Simulation summary

At the PBEsol at r²SCAN's lattice level, the Ge_Si–N_Si complex in Si (elemental silicon) (charge +1, C3v symmetry, local vibrational mode: the only one, 2-fold degenerate) (remark: may depend on the cell's size and k-points) shows a harmonic wavenumber of 516 cm-1.